According to DFT (r2SCAN), a neutral Ga vacancy in In4Ga (P4/nbm) (Ga-rich) has a formation energy before relaxation of 0.57 eV.
According to DFT (r2SCAN), a neutral Al vacancy in Ti5Al2C3 (R-3m) (Al-rich) has a formation energy before relaxation of 3.04 eV and a variation of the total magnetic moment of 0.0 μ_B.
At the DFT (r2SCAN) level, a neutral vacant phosphorus site in tetragonal BeCdSn2P4 (I-4) (P-rich) shows a formation energy before relaxation of 2.52 eV and a variation of the total magnetic moment of 1 μ_B.
At the DFT (r2SCAN) level, a neutral O vacancy in LiCuVO4 (Imma) (site 8h at 0 0.01 0.73, O-rich) shows a formation energy before relaxation of 4.70 eV.
According to DFT (r2SCAN), a neutral C vacancy in Ti3GeC2 (P63/mmc) (C-rich) has a formation energy before relaxation of 3.06 eV and a variation of the total magnetic moment of 0.0 μ_B.
At the DFT (r2SCAN) level, a neutral vacant tungsten site in hexagonal WCo7 (P-6m2) (W-rich) shows a formation energy before relaxation of 1.56 eV and a variation of the total magnetic moment of 6.8 μ_B.
According to DFT (r2SCAN), a neutral Ba vacancy in Ba3Sn2O7 (I4/mmm) (site 4e at 0 0 0.19, Ba-rich) has a formation energy before relaxation of 10.16 eV and a variation of the total magnetic moment of 2 μ_B.
At the DFT (r2SCAN) level, a neutral vacant germanium site in orthorhombic FeGaGe (Fddd) (Ge-rich) shows a formation energy before relaxation of 1.28 eV and a variation of the total magnetic moment of 0.7 μ_B.
At the DFT (r2SCAN) level, a neutral vacant oxygen site in hibonite (CaAl12O19) (Wyckoff position 6h (0.82, 0.64, 0.25), in the O-rich limit) shows a formation energy before relaxation of 7.09 eV and a variation of the total magnetic moment of 0.0 μ_B.
At the DFT (r2SCAN) level, a neutral Gd vacancy in Gd3NbO7 (Cmcm) (site 8g at 0.23 0.27 0.25, Gd-rich) shows a formation energy before relaxation of 15.10 eV and a variation of the total magnetic moment of 6 μ_B.
According to r2SCAN+rVV10, a neutral Sn vacancy in Cu2HgSnTe3S (Cm) (Sn-rich) has a formation energy before relaxation of 2.79 eV and a variation of the total magnetic moment of 0.0 μ_B.
At the DFT (r2SCAN) level, a neutral vacant calcium site in orthorhombic CaPtAl (Pnma) (Ca-rich) shows a formation energy before relaxation of 2.88 eV and a variation of the total magnetic moment of 0.0 μ_B.